Calculated properties

Compound & Space group & Case & Method & Remark & Result \\
\hline
cubic Y$_{2}$O$_{3}$ & Ia$\bar{3}$, #206 & hafnium substituting for yttrium neighboring fluorine substituting for oxygen, charge -1, spin 1/2, on the Y site with 6 O at a mean 2.28 Å, about C1 symmetry, nucleus: Y with 6 O at 2.24 to 2.38 Å, 3.71 Å from the atom with the most spin & DFT-HSE06 & hardly checked against measurements for such a metal; the orbital term is left out, and may be large; the isotropic part lacks core polarization & principal ⁸⁹Y hyperfine value (smallest in size) -17.9 MHz; principal ⁸⁹Y hyperfine value (middle in size) -18.8 MHz; principal ⁸⁹Y hyperfine value (largest in size) -27.1 MHz \\
initially bare Si(111), with adatoms and rest atoms (2×2), after adsorbing 1.3 I per nm² & - & removal of one surface atom as SiI(g), 1.53 nm² cell & rev-vdW-DF2//r2SCAN+rVV10 & not checked against measurements; a rebuilt layer, which a real surface needn't reach; an upper bound; its electronic state is in doubt & removal energy (at the easiest site found, with any ligands taken from the surface) 6.03 eV \\
Ge(GeH$_{3}$)$_{3}$-GeH$_{3}$ + ClO⁻ reaction (aqueous Ge-Ge oxidation, cluster model of Ge) & - & 3 further explicit waters, etchant at 1 mol/L, one-step oxidation & LC-ωPBE-D3(BJ)/SMD//B3LYP-D4 & this method missed its lab check & Gibbs energy of the reactant complex relative to the separated reactants (25 °C) 26.5 kJ/mol; Gibbs energy of the transition state relative to the separated reactants (2 Ge-O bonds form, Ge-Ge breaks and O-Cl breaks, 25 °C) 139.8 kJ/mol; Gibbs energy of the product complex relative to the separated reactants (25 °C) -283.9 kJ/mol \\
decomposition of surface-bound MoO$_{2}$Br$_{2}$ to surface-bound MoO$_{2}$Br and Br on Mo(110) with 10.7 coadsorbed CO per nm² & - & 1.12 nm² cell & harmonic transition-state theory on RPBE//rev-vdW-DF2 & it may split as it lands; the saddle has no imaginary mode on a rigid slab; may be too fast, as any rise to the separated fragments isn't counted; the reactant is unbound in this method, so this means little & log10 of the forward rate constant in s⁻¹ (200 °C) 4.2; log10 of the forward rate constant in s⁻¹ (300 °C) 5.5; log10 of the forward rate constant in s⁻¹ (400 °C) 6.4 \\
vacuum-separated HfO$_{2}$ (100) slab containing 6 cation planes and constructed from the non-centrosymmetric orthorhombic structure (space group Pca2_1) & - & polar axis c, with 2 × (O replaced by 2 F) on each face per 25 Å² cell & LDA on r2SCAN+rVV10 geometries & not checked against measurements; the bare film is only metastable & energy change from the bare film (per O replaced by 2 F, taking up HF and giving off H2O, negative if favorable) -2.410 eV \\
AlN:Mg,Zr (16.7 and 16.7 cat%, respectively), layered hexagonal structure with the layers fixed flat & - & clamped to the wurtzite phase's (0001) plane at -1% biaxial strain, one quasi-random Al32Mg8Zr8N48 cell & DFT-r2SCAN & not checked against measurements & lattice constant a 3.214 Å; lattice constant c 4.622 Å \\
interstitial H near the SiO$_{2}$/Si(001) interface & - & 2.7 Å into the amorphous SiO2 from interface 1, bonded to 1 O at charge +1, bonded to 1 Si at charge -1 & HISS & one site in one model; one charge is only metastable; its depth differs with its charge; the same calculation in HSE06 missed its lab check & transition level above valence band of Si (+1/0) 1.59 eV \\
the reaction Cu(acac)2(g) + [Al(N(CH3)2)3]2(g) → Cu(s) + 2 Al(N(CH3)2)2(acac)(g) + 2 CH3NCH2(g) + H2(g) & - & acac: acetylacetonate & ωB97M-V with measured sublimation enthalpies & this method missed its lab check & reaction enthalpy at 298 K 0.05 eV \\
stack of 6 WSe$_{2}$ monolayers in AbA/BcB/AbA/BcB/CaC/AbA order from the bottom & - & sites lettered from the bottom, anions in capitals & r2SCAN+rVV10 & not checked against measurements & interlayer binding energy (per interface) 21.92 meV/Å² \\
gas-phase reaction GeClI$_{3}$ + HI → GeI$_{4}$ + HCl & - & - & transition-state theory with Eckart tunneling on PBE0-D3(BJ)//ωB97X-D3(BJ) & the same calculation in ωB97M-V missed its lab check on rates & log10 of the rate constant in cm³ molecule⁻¹ s⁻¹ (100 °C, high-pressure limit) -30.6; log10 of the rate constant in cm³ molecule⁻¹ s⁻¹ (200 °C, high-pressure limit) -27.0; log10 of the rate constant in cm³ molecule⁻¹ s⁻¹ (300 °C, high-pressure limit) -24.6; log10 of the rate constant in cm³ molecule⁻¹ s⁻¹ (400 °C, high-pressure limit) -22.9 \\
a single Zn adatom on Rh(111) & - & - & transition-state theory on RPBE with PBEsol's prefactor & the same calculation in r2SCAN+rVV10 missed its lab check on barriers; only a scale, as the barrier is under 3 kT & rate per path of hopping in the easiest direction (100 °C) 1.4e+11 s⁻¹; rate per path of hopping in the easiest direction (250 °C) 3e+11 s⁻¹; rate per path of hopping in the easiest direction (400 °C) 4.5e+11 s⁻¹ \\
clean (0001) surface of ruthenium & - & band of the C-C stretch of CH bonded to two C and Ru (mixed with the bend of CH bonded to two C and Ru; the 4th highest in wavenumber of 4 such; one mode per cell) at the reacting site after the step C5H5* → C5H4* + H* (earlier: Cp is adsorbed alone), 1.0 nm² cell & DFT-PBEsol & such values missed their lab check in r2SCAN+rVV10; the product may have lower forms & harmonic wavenumber 924 cm-1 \\
GaAs (F-43m) with Cl on 3.12% of the As sites (6.9×10²⁰ cm⁻³) & - & periodic array of neutral dopants, at the undoped r2SCAN lattice, site symmetry mm2, no spin-orbit coupling & DFT-r2SCAN & not checked against measurements & shift on doping of the lowest level into which the valence band edge splits -0.117 eV; spectral weight of the lowest level into which the valence band edge splits 58 %; shift on doping of the second-lowest level into which the valence band edge splits 0.043 eV; spectral weight of the second-lowest level into which the valence band edge splits 29 % \\
amorphous indium gallium zinc oxide with an atomic ratio of In:Ga:Zn = 10:1:1 & - & O atom (bonded to 3 In and 1 Zn; 2.71 Å from the defect) at an O vacancy holding one H (charge -1; as H on metal; the missing O was bonded to 4 In; nearest metals In at 1.7 Å, In at 1.9 Å, In at 2.6 Å, In at 2.6 Å and In at 4.0 Å) & HSE06 on r2SCAN geometries & such values missed their lab check; a learned potential made the glass; it may ionize in a larger cell; metals trap two of the electrons, and in HSE06 such forms are almost never as stable as charge +1 & quadrupole coupling C_Q of ¹⁷O 4.87 MHz \\
Hf-doped wurtzite Al$_{0.75}$Sc$_{0.25}$N with Hf on 6.25% of cation sites and charge-compensating vacancies on 2.08% of cation sites & - & (0001) film at -3% biaxial strain, one quasi-random Al32Sc12Hf3N48 cell, lowest unconstrained path found for polarization reversal in 48 formula units & HSE06 on r2SCAN+rVV10 geometries & not checked against measurements & switching barrier 71.6 meV per formula unit \\
HfN & Fm$\bar{3}$m, #225 & isolated [110] wire in vacuum, 0.43 nm in diameter,, 4 atoms per repeat, as Hf2N2, 300 K, current along the wire & DFT-r2SCAN & not checked against measurements; magnetic here, unlike the bulk, perhaps spuriously & ballistic conductance (Fermi level shifted by -0.2 eV) 0.000 G₀; ballistic conductance (Fermi level shifted by -0.1 eV) 0.000 G₀; ballistic conductance (Fermi level shifted by +0.1 eV) 0.000 G₀; ballistic conductance (Fermi level shifted by +0.2 eV) 0.000 G₀ \\
HI* → H* + I* on Cl-precovered Ir(111) (7.8 Cl/nm²) & - & 1.03 nm² cell & harmonic transition-state theory on RPBE//rev-vdW-DF2 & the layer rearranges into a higher form than its reference, and a lower one may exist; the search may have missed a lower arrangement of the layer & log10 of the backward rate constant in s⁻¹ (300 °C, per site at unit coverages) 5.4 \\
gas-phase ion-pair formation e⁻ + CoCp(CO)(SMe2) → CoCp(CO)⁻ + Me2S⁺ + e⁻ & - & - & B2GP-PLYP-D3(BJ)//ωB97X-D3(BJ) & not checked against measurements; the double hybrid and the other functionals disagree; a ground state's spin is unsure & thermochemical threshold energy at 0 K 9.82 eV \\
amorphous Na2Si2O5 & - & reaction Na-O + H2 → Na-H + H-O of one molecule with one Na-O bond, at the bond with the lowest transition state found & r2SCAN+rVV10 & barely checked against measurements; a learned potential made the glass; probably about 0.2 eV too low, to judge by coupled cluster on molecules; the search is unsure in glasses with a metal; the attacked bond doesn't fully break & activation barrier (from the molecule's lowest state beside the bond) 1.04 eV \\
gaseous SiCl(NMe2)2 & - & name: chlorobis(dimethylamido)silicon & binary-encounter-Bethe (BEB) theory on G0W0 levels//ωB97X-D3(BJ) & this method missed its lab check & peak total electron-impact ionization cross section 23.9 Å² \\
surface decomposition of MoO(OH)Cl$_{2}$* to MoO$_{2}$Cl$_{2}$* + H* on the Si termination of Mo$_{5}$Si$_{3}$(110) & - & - & harmonic transition-state theory on RPBE//rev-vdW-DF2 & a bond is so stretched that an adsorbate may be little more than its pieces & log10 of the forward rate constant in s⁻¹ (200 °C) -0.4; log10 of the forward rate constant in s⁻¹ (300 °C) 2.0; log10 of the forward rate constant in s⁻¹ (400 °C) 3.7 \\
vacant O site near the interface of SiO$_{2}$ on the (001) surface of Si$_{0.5}$Ge$_{0.5}$ strained to Si & - & 0.9 Å into the Si0.5Ge0.5 from interface 1, total charge 0, reaction: Si-Si + HF → Si-F + H-Si & RPBE + transition-state theory with a kT/h prefactor & one path at one site in one model; the reactants have a lower arrangement; not checked against measurements & log10 of the zero-point-corrected forward rate per second (at 125 °C) 4.0; log10 of the zero-point-corrected forward rate per second (at 400 °C) 7.9 \\
Ge & - & substitutional phosphorus neighboring substitutional phosphorus, at the measured lattice, charge 0, D3d symmetry, local vibrational mode: the 2nd highest of 2, shared by the defect's P and P, 2-fold degenerate & DFT-r2SCAN & the cell may be too small; may depend on the cell's size and k-points & share of the mode's kinetic energy (on the other of the defect's two P) 0.40; share of the mode's kinetic energy (on one of the defect's two P) 0.34; share of the mode's kinetic energy (on a Ge 2.35 Å from the defect's P, the highest in share of 6 such) 0.04; share of the mode's kinetic energy (on a Ge 2.35 Å from the defect's P, the 2nd highest in share of 6 such) 0.04; share of the mode's kinetic energy (on a Ge 2.35 Å from the defect's P, the 3rd highest in share of 6 such) 0.04; share of the mode's kinetic energy (on a Ge 2.35 Å from the defect's P, the 4th highest in share of 6 such) 0.04 \\
interstitial H in amorphous In2O3 (in cells of 150 atoms) & - & 150-atom sample no. 3 & HISS & a learned potential made the glass; the activation energy is too high, to judge by measurements on In-Ga-Zn oxides & long-range migration barrier from the deepest site (charge +1) 1.38 eV \\
amorphous Ta$_{2}$O$_{5}$ with a surface OH density of 4.7 nm⁻² & - & reaction O-TiCl3* + H2O → O-TiCl2(OH)* + HCl (co-reactant's ligand exchange; following O-H* + TiCl4 → O-TiCl3* + HCl; the grafted Ti is bonded to two O and one OH of the surface), 1.27 nm² cell & transition-state theory on rev-vdW-DF2//r2SCAN+rVV10 & r2SCAN+rVV10 missed its lab check on barriers; a higher saddle may lie on the way; one patch of a glass that a learned potential made; the barrier may be largely the molecule's release from another site; the products lie above the transition state & log10 of the rate of crossing the barrier in s⁻¹ (from the gas at 1 Torr, per free site, 100 °C) 0.1; log10 of the rate of crossing the barrier in s⁻¹ (from the gas at 1 Torr, per free site, 200 °C) 0.5; log10 of the rate of crossing the barrier in s⁻¹ (from the gas at 1 Torr, per free site, 300 °C) 0.8; log10 of the rate of crossing the barrier in s⁻¹ (from the gas at 1 Torr, per free site, 400 °C) 1.1; log10 of the rate constant of crossing the barrier in s⁻¹ (from the adsorbed state, 100 °C) 0.5; log10 of the rate constant of crossing the barrier in s⁻¹ (from the adsorbed state, 200 °C) 3.0 \\
bare WC(0001), ending in W & - & ordered monolayer of the carboxylic acid C7H6O2 (R-COOH → RCOO* + ½ H2, R = phenyl), 3.9 molecules per nm², 2 per cell & rev-vdW-DF2 & this kind of calculation missed its lab check; such tilts were far too large; a carboxylate has bent over, and binds through its carbon too; a ring has leant over, and binds through its carbons & mean tilt of the tails from the surface normal 40.5 degrees \\
an antiparallel bilayer of GaSe-type AlSe on GaSe midway between AbbA BaaB and AbbA CbbC stacking & - & sites lettered from the bottom, anions in capitals, strained to a common lattice & DFT (LDA) & not checked against measurements & energy relative to AbbA BaaB stacking 13.78 meV per unit cell; interlayer spacing between the facing atomic planes 3.277 Å; electrostatic potential step (vacuum above minus below) 41.7 mV \\
AlH$_{3}$* → AlH$_{2}$* + H* step on the (101) face of Al/Cu-terminated θ-CuAl$_{2}$ & - & - & harmonic transition-state theory on r2SCAN+rVV10//rev-vdW-DF2 & the same calculation in rev-vdW-DF2 missed its lab check on barriers & log10 of the forward rate constant in s⁻¹ (200 °C) 11.8; log10 of the forward rate constant in s⁻¹ (300 °C) 12.0; log10 of the forward rate constant in s⁻¹ (400 °C) 12.1; log10 of the backward rate constant in s⁻¹ (300 °C, per site at unit coverages) 9.2; log10 of the reaction probability per collision from the gas (300 °C) 0.0 \\
TiB$_{2}$ & P6/mmm, #191 & vacancy-assisted cadmium migration, on Ti's site, paired with a vacancy of Ti & PBEsol on r2SCAN geometries & not checked against measurements; may not be converged with the cell's size & solute-vacancy binding energy (positive if they attract) 0.10 eV \\
interstitial O in a-InGaZnO$_{4}$ at a reduced density of 5.53 g/cm³ & - & at a site where it rests at charge 0 as a peroxide ion, with O bonded to Zn at 2.00 Å, In at 2.16 Å, and O bonded to Zn at 2.06 Å, Zn at 2.11 Å, In at 2.28 Å & DFT-HSE06 & a learned potential made the glass; not checked against measurements, and a related check on crystals missed; a single hole may be bound too weakly; one site in one model; includes a lasting rearrangement of the glass & effective correlation energy U -0.84 eV \\
amorphous oxide of In and Zn in the atomic ratio 1:2 & - & Zn atom (bonded to 4 O; 3.60 Å from the defect) at an O vacancy (charge +2; the missing O was bonded to 1 In and 3 Zn; nearest metals Zn at 1.9 Å, Zn at 2.3 Å, In at 2.3 Å, Zn at 2.6 Å and Zn at 2.9 Å) & HSE06 on r2SCAN geometries & such values missed their lab check; a learned potential made the glass; the sign means little, as η is near 1 & quadrupole coupling C_Q of ⁶⁷Zn 22.5 MHz \\
initially clean W(110) surface with F at a coverage of 14.2 × 10¹⁴ cm⁻² & - & recoil ejection of F from the surface, kick along the outward normal to the F atom, which has 2 F-W bonds to the surface and is outermost, 0.85 nm² cell at 0 K & r2SCAN molecular dynamics & not checked against measurements & outward kinetic energy left to the F once it has escaped (estimated after a recoil of 5.66 eV) 0.25 eV; outward kinetic energy left to the F once it has escaped (estimated after a recoil of 7.731 eV) 2.30 eV \\